BN (boron nitride), two-dimensional crystal, under an in-plane biaxial strain of +2%
functional: HSE06
electron affinity: 1.02 eV

Br4CdHg, two-dimensional crystal
functional: r²SCAN
ionization potential: 7.48 eV

HfGeO4 (hafnium germanate) [Cmmm]
functional: HSE06
computed Eg: 3.19 eV

Ga3Pb [Pm-3m]
functional: GGA-PBE
formation enthalpy: 0.08 eV atom⁻¹

SiTiV [F-43m]
functional: SevenNet-l3i5 (machine-learned potential)
remark: doubtful: the cell is unstable against strain in DFT
elastic stiffness constant C11: 126.1 GPa
elastic stiffness constant C12: 123.9 GPa
elastic stiffness constant C44: -19.15 GPa

Ba2O6TiZr [P4mm], -3.6% (001) biaxial strain
functional: GGA-PBE
unit-cell parameter a: 4.002 Å
lattice constant c: 8.949 Å
crystallographic density Dx: 5.905 g/cm^3
mean nearest-neighbor separation: 2.127 Å
minimum distance from Zr to its nearest neighbors: 2.000 Å
distance from Zr to its farthest first-shell neighbor: 2.685 Å

GeHf2O8Si [I-4]
functional: PW91
remark: doubtful: it includes the strain energy of another functional's geometry
formation enthalpy: -2.83 eV atom⁻¹

N2NbTa [P-6m2], at 3 GPa
functional: vdW-DF-C09
density of states at the Fermi level: 0.184 states/eV per atom
mean carrier speed at the Fermi energy: 4.612 10⁵ m/s

Ti4CN [I-4m2]
functional: SevenNet-l3i5 (machine-learned potential)
cell volume per atom: 13.1 Å³/atom

AsC2ClCo4 [P-6m2]
functional: LDA
density of states within about 0.2 eV of the Fermi energy: 0.461 states/eV per atom

C2GaNb [P6_3mc]
functional: GGA-PBEsol
formation enthalpy: 0.32 eV atom⁻¹

CaO6SnSrTi [Pmmm], at 2.5 GPa
functional: r²SCAN
cell volume per atom: 12.3 Å³/atom